{"formula": "Mo-substituted rutile GeO2 (P42/mnm) ([Mo] = 1.5×10²¹ cm⁻³, 4.17% of Ge sites)", "case": "periodic array of neutral dopants, at the undoped r2SCAN lattice, no spin-orbit coupling", "xc": "HSE06 on r2SCAN geometries", "remark": "not checked against measurements", "calculated centre of gravity of the lowest majority-spin impurity band in the gap above the valence-band edge [eV]": 0.97, "calculated lower band edge of the lowest impurity band in the majority-spin channel inside the gap, above the valence-band top [eV]": 0.96, "calculated lowest spin-majority gap impurity band, upper edge above the VBM [eV]": 0.98, "fractional occupation of the lowest-energy majority-spin impurity band in the gap [%]": 100, "Mo character of the lowest majority spin in-gap impurity band [%]": 78, "weight on atoms neighboring Mo of the lowest majority-spin impurity band in the band gap [%]": 8}